compound	symmetry	system	theory	remark	result	observed
YLuH4	P4/nmm, No. 129	(2,2) superlattice	r2SCAN	-	volume 11.0 Å³ per atom	-
In6Al2Sb5As3	Cm	-	HSE06	-	theoretical band gap 0.53 eV	-
MnCo2Sn3	Cmmm, No. 65	-	HSE06	doubtful: it relaxed to a cell whose proportions differ from the given one's by over 8%	bulk modulus 74 GPa	-
ordered Zn0.5Hg0.5Se	Cm, No. 8	+1% [001] uniaxial strain	r2SCAN	-	longest distance from Se to its first shell of neighbours 2.678 Å; mean transverse strain -0.338 %	-
Al5P4As	I-4m2	-	r2SCAN	-	bulk modulus 88 GPa	-
CoPtAl2	Pmc21	on the lattice of CoCuAl2	HISS	-	magnetic moment 0.33 μB per atom	-
ordered Si0.5Ge0.5	P-6m2, No. 187	at a pressure of 6 GPa	r2SCAN	-	theoretical smallest direct gap 1.017 eV	-
Ag4Si	Cmmm, No. 65	-	HSE03	-	theoretical band gap 0.00 eV	-
Rb3LuBrCl5	P1, No. 1	-	HSE06	-	energy of mixing from Rb3LuCl6 and Rb3LuBr6 in the R-3 structure -0.683 meV/atom	-
Zn6S3SeTe2	P3m1, No. 156	-	r2SCAN	-	formation energy -0.76 eV per atom	-
MnAlH6	R-3, No. 148	-	PBEsol	-	magnetic moment 0.26 μB per atom	-
CsNbBr6	R-3m	-	PBEsol	-	elastic constant C11 17.87 GPa; elastic constant C12 7.60 GPa; elastic constant C13 2.35 GPa; elastic constant C33 21.58 GPa; elastic constant C44 -2.00 GPa	-
ZrGe	Fm-3m	-	HSE06	-	theoretical band gap 0.00 eV	ZrGe (Pnma): band gap = 0 eV (metallic, no gap)
MgIrCuGa	F-43m, No. 216	-	HSE12s	-	volume 14.1 Å³ per atom	-
BaMgAg2In2	P-3m1, No. 164	-	HISS	-	density of states within about 0.2 eV of the Fermi level 0.457 states/eV per atom	-
ordered Hg0.25Zn0.75Te0.75S0.25	Cm, No. 8	-	HSE06	-	mean distance from S to its 4 nearest neighbours 2.493 Å; mean distance from Te to its 4 nearest neighbours 2.687 Å	-
CuAuGaBO4	I-4, No. 82	-	MS1	-	formation energy -1.15 eV per atom	-
Ca2MgS3	Cc, No. 9	-	PBEsol	-	formation energy -1.72 eV per atom	-
LiK2BiI6	R3, No. 146	-	PBEsol	-	static dielectric constant 15.9	-
LaNi4Cu	F-43m, No. 216	-	SevenNet-0 (machine-learned potential)	without LO-TO splitting	highest zone-center phonon 288 cm⁻¹	-
TiCu2Al	Fm-3m	-1% biaxial strain in the (110) plane	PET-OMAD-S (machine-learned potential)	-	lowest optical phonon at the zone centre (negative if imaginary) 131.1 cm⁻¹	-
ordered Sn0.5Ge0.5S0.5Se1.5	P3m1, No. 156	-	rVV10	-	elastic constant C44 7.84 GPa; Poisson's ratio (Hill average) 0.311	-
Ca2N2S	C2/c, No. 15	+1.6% [010] uniaxial strain	r2SCAN	-	density of states within about 0.2 eV of the Fermi level 0.494 states/eV per atom; energy relative to the unstrained cell 0.961 meV/atom; uniaxial stress, positive in tension 1.027 GPa	-
F	Cmce	at 1 GPa	LDA	-	volume 10.6 Å³ per atom	-
Li3Zr3PdPt2Ga3	Imm2, No. 44	-	r2SCAN	-	highest zone-centre vibration of the computed cell 403.0 cm⁻¹; energy of mixing from LiZrPtGa and LiZrPdGa in the F-43m structure 0.455 meV/atom	-
GaSc4InN6	P3m1, No. 156	-	PBEsol	-	hole mass (harmonic mean over directions) 0.487 m_e; shear modulus (Hill average) 133.0 GPa; Young's modulus (Hill average) 329.0 GPa; elastic constant C11 404.9 GPa; elastic constant C12 123.8 GPa	-
NaAgHgGeSSe3	P1	-	TM	doubtful: it includes the strain energy of another functional's geometry	formation energy -0.36 eV per atom	-
Mg3ZnCd2Cl6	C2/m, No. 12	-	HSE06	doubtful: the cell and its end members may not have kept one structure	energy of mixing from MgCdCl2 and MgZnCl2 in the R-3m structure -0.381 meV/atom	-
ordered PbSe0.5S0.25Te0.25	Cm, No. 8	-	HSE06	-	theoretical band gap 0.95 eV	-
CrPt5	P4/mmm	-	PBEsol	-	transverse speed of sound in a polycrystal 2.240 km/s; elastic Debye temperature 308.0 K	-
FeIr2Rh	I-4m2, No. 119	at a pressure of 6 GPa	HISS	-	magnetic moment 1.00 μB per atom	-
ordered Hf2AlSi0.5Ge1.5	Cm, No. 8	-	r2SCAN	-	formation energy -0.57 eV per atom	-